Calculated properties

Ba3La2Te10 in I4/mmm, (118)-oriented surface; r²SCAN+rVV10; surface energy 0.48 J/m²